crystal & system & method & remark & energy of the uncleaved crystal above the bulk monoclinic phase (space group P21/c) [meV per cation] \\
\hline
slab model of the tetragonal Hf$_{0.5}$Zr$_{0.5}$O$_2$ (112) surface (P42/nmc, free-standing, 8 cation layers) & alternating Hf/Zr planes, 2 F substituting for each of 1 O per 37 Å² per side, indexed to a 3.6 × 3.6 × 5.2 Å cell & one-shot HSE06 on r2SCAN+rVV10 orbitals and geometries & not checked against measurements & 125.9 \\
freestanding ZrO$_2$ thin film with (111) surfaces and 8 cation layers derived from the cubic P$\bar{4}$3m structure & both faces clean, not allowed to lower its symmetry & PBEsol on r2SCAN+rVV10 geometries & not checked against measurements & 100.1 \\